lanthanum vanadite [R-3c]
functional: PBEsol+DMFT
remark: not the ground state
largest long-lived d-shell local moment in the paramagnetic state: 1.882 Bohr magnetons
instantaneous d-shell moment (maximum over sites): 2.121 Bohr magnetons

AlPd6Fe [P4/mmm], V_Fe^0 defect, 32 atoms per supercell
functional: DFT (r2SCAN)
electronic DOS in a window of about ±0.4 eV centered on the Fermi energy: 0.765 states/eV per atom
spin polarization near EF: -15.88 %
total magnetization of the cell: 14.62 Bohr magnetons
maximum site-projected spin moment: 3.604 Bohr magnetons

CaLiAs [P4/nmm], (100) surface plane, 10.5 Å thick film
functional: LAK
remark: doubtful: the cell, or its vacuum, may be too small for this result
ionization potential (IP): 3.12 eV

ordered Mg0.5Zn0.5S [Pnma]
functional: DFT-PBEsol
atomic volume: 19.7 Å^3/atom

FeCo5Pd [R3m], (11-20) surface, 3.8 Å film
functional: DFT (r2SCAN)
E_vac − EF: 4.33 eV

WMoSe3Te [P-3m1], Bi substituting for Te, 1 in 8
functional: MN15
remark: doubtful: a hybrid seldom loses a moment, so this one has probably kept a false state from its start
computed largest gap near EF: 0.812 eV
computed energy separation between the highest filled and lowest empty states: 0.000 eV
total magnetization of the cell: 0.000 Bohr magnetons
maximum site-projected spin moment: 0.001 Bohr magnetons

beta-Sr2SiO4 [P21/c], Ba substituting for Sr (8-fold site), 1 in 8
functional: DFT (r2SCAN)
substitution energy: 0.43 eV

TaAg2Cu [P4/mmm]
functional: MACE-MPA-0 (machine-learned potential)
atomic volume: 16.2 Å^3/atom

ZnHg2Cd3Te6 [P1], F_i^0 defect, relative to the pure elements, supercell of 36 atoms
functional: DFT (r2SCAN)
remark: doubtful: it includes the strain energy of another functional's geometry
ΔEf: -2.32 eV

Al3Co4Ge [Pmmm], V_Co^0 defect (next to 6 Al, 6 Co and 2 Ge), 32 atoms per supercell
functional: DFT (r2SCAN)
remark: doubtful
electronic DOS in a window of about ±0.4 eV centered on the Fermi energy: 0.321 states/eV per atom
spin polarization near EF: 16.64 %
total magnetization of the cell: 2.373 Bohr magnetons
maximum site-projected spin moment: 0.880 Bohr magnetons

AlTi3C [Cmcm], N_C defect, 1 out of 6
functional: DFT-PBEsol
electronic DOS in a window of about ±0.4 eV centered on the Fermi energy: 0.685 states/eV per atom

GaPt3Sc4 [R-3m], (11-20) surface plane, 9.3 Å thick film
functional: DFT (r2SCAN)
E_vac − EF: 3.66 eV

alpha-potassium tetrabromozincate [P2_1/m], Cu_Zn defect, 25% Cu-doped
functional: vdW-DF2
total magnetization of the cell: 1.002 Bohr magnetons
maximum site-projected spin moment: 0.418 Bohr magnetons

Fe5Co2Ni [Pm], neutral Co vacancy (8-fold site), 32-atom cell
functional: DFT-PBEsol
electronic DOS in a window of about ±0.4 eV centered on the Fermi energy: 1.016 states/eV per atom
spin polarization near EF: -36.59 %
total magnetization of the cell: 65.37 Bohr magnetons
maximum site-projected spin moment: 2.689 Bohr magnetons

Fe4PdNi5 [Pmmm]
functional: PBEsol+SOC
net spin moment: 1.41 μ_B/atom

GaNaTe2 [I-42d], Si_Ga defect, 1 out of 8
functional: DFT (r2SCAN)
substitution energy: 1.99 eV

Ti8Si [I4/mmm], (100) surface, 12.9 Å film
functional: N12
E_vac − EF: 3.29 eV

delafossite CuAlO2 [R-3m], Bi substituting for Cu, 1 in 13
functional: r2SCAN+D3(BJ)
total magnetization of the cell: 2 Bohr magnetons
maximum site-projected spin moment: 0.177 Bohr magnetons

Cu8Ni [I4/mmm], (001) surface plane, 5.3 Å thick film
functional: DFT (r2SCAN)
surface energy per unit area: 1.87 J/m2

NiPd2Co5 [R3m], Cu_Co defect (site 4 of 5), 20% Cu-doped
functional: DFT-PBEsol
remark: doubtful
electronic DOS in a window of about ±0.4 eV centered on the Fermi energy: 1.121 states/eV per atom
spin polarization near EF: -64.62 %
total magnetization of the cell: 7.961 Bohr magnetons

TaTiMg [P4/nmm]
functional: MS0
computed band gap: 0.00 eV

BaGeAs2 [I-42d]
functional: DFT-PBEsol
computed band gap: 0.00 eV

Au5Hf3 [P4/mmm]
functional: r2SCAN-L
remark: doubtful: it includes the strain energy of another functional's geometry
formation energy: -0.48 eV per atom

HfY2P3 [I4/mmm], (100) surface plane, 11.6 Å thick film
functional: DFT (r2SCAN)
electronic DOS in a window of about ±0.2 eV centered on the Fermi energy: 0.310 states/eV per atom

PoSbBr [P3m1], 2D sheet, 2-layer stack
functional: rVV10
cleavage energy: 0.60 J/m2

ordered Ta0.6Nb0.4 [I4/mmm], Sc_Ta defect (next to 4 Nb and 4 Ta), 1 out of 15
functional: DFT-PBEsol
electronic DOS in a window of about ±0.4 eV centered on the Fermi energy: 1.363 states/eV per atom

BeMg3C2 [Pn-3m]
functional: r2SCAN+D3(BJ)
electron effective mass m*: 0.26 m_e

Rb2LiRhH6 [P-3m1], (11-20) surface, 8.9 Å film
functional: HISS
electron affinity: 1.80 eV

Cr5W4 [I4/mmm]
functional: MACE-MPA-0 (machine-learned potential)
atomic volume: 13.9 Å^3/atom

GaSe, S substituting for Se in a sheet, 1 in 18
functional: DFT (r2SCAN)
length of lattice vector a: 3.759 Å
thickness d from the bottommost to the topmost atom: 4.798 Å
average of the 3 shortest interatomic distances from the doping site: 2.354 Å
per-atom area change ΔA/A0: -0.531 %

aluminum nitride [F-43m], Hf_Al defect, 3.7% Hf-doped
functional: TASK
remark: doubtful
total magnetization of the cell: 0.318 Bohr magnetons
maximum site-projected spin moment: 0.066 Bohr magnetons

PdSr3P4 [Immm]
functional: SevenNet-0 (machine-learned potential)
atomic volume: 24.9 Å^3/atom